Hf1 Mn3 Nb2 in P4/mmm, #123 by MS-PBEl => average volume per atom 14.5 A^3/atom
BaPdSiGe2 in I4mm by MACE-MPA-0 (machine-learned potential) => Hill shear modulus 31.23 GPa, isotropic Young's modulus in the Voigt–Reuss–Hill (VRH) scheme 80.77 GPa, elastic stiffness coefficient c11 107.0 GPa, elastic stiffness coefficient c12 42.47 GPa, elastic stiffness coefficient c13 44.17 GPa, elastic stiffness coefficient c33 110.8 GPa
La1 N2 S1 Ta1 in P4mm, #99 by DFT (PBEsol) (remark: doubtful: two programs disagree under PBEsol) => directional harmonic mean hole mass ⟨1/mh*⟩⁻¹ 3.818 m0
Sr2SeH2 in I4/mmm, +4.5% shear strain between [110] and [001] by PET-OMat-S (machine-learned potential) => strain energy per atom 1.720 meV atom⁻¹, tangential stress 0.622 GPa
Br1 Cl1 F8 Li2 in P-4, #81 by r2SCAN+D3(BJ)-ATM (remark: doubtful: it relaxed to a cell whose proportions differ from the given one's by over 8%) => ε∞ (isotropic average) 2.348, zero-frequency electronic refractive index (directional average) 1.532, ne − no -0.292
aluminium orthovanadate in Cmcm, #63, keeping the ScVO4 lattice by HSE06 hybrid DFT => theoretical energy gap 4.24 eV
BeCaSnSiP4 in I-4 by GLLB-SC => average electron effective mass 0.34 m0
monoclinic hafnium molybdate in C2/c, #15, -2% (001) biaxial strain by PET-MAD-S 1.6 (machine-learned potential) => strain energy per atom 6.851 meV atom⁻¹, avg. in-plane stress (+ = tension) -4.431 GPa
In4 Pd1 Zn1 in P4/mmm, #123 by PET-OMat-S (machine-learned potential) (remark: without LO-TO splitting) => highest Γ-point phonon frequency 153 1/cm
TaWN2 in P31m by HSE06 hybrid DFT (remark: doubtful) => mean density of states in a window of roughly ±0.4 eV centred on EF 0.410 states/eV per atom
Ba4 Ge3 O10 in I4/mmm, #139 by LC-ωPBE => theoretical minimum direct energy gap 7.723 eV
Cs2KRbSeS in I212121 by DFT-LDA => theoretical energy gap 1.82 eV
Cl5 F3 Pd2 in Cm, #8, (001)-plane biaxial strain: -3.6%, cell clamped out of plane by GLLB-SC => theoretical energy gap 0.75 eV
V1 W3 in P4/mmm, #123 by r2SCAN meta-GGA => ρλ perpendicular to the c-axis 10.76 10⁻¹⁶ Ω m², ρ0λ along c 10.19 10⁻¹⁶ Ω m², E − E(Fm-3m) 12.06 meV atom⁻¹
Mg5TiAl2 in C222 by r2SCAN meta-GGA => lowest optical phonon frequency at Γ (imaginary shown as negative) 109.2 1/cm
Ga1 Pd1 Zr1 in P-6m2, #187 by PET-OMat-S (machine-learned potential) => compression modulus 117 GPa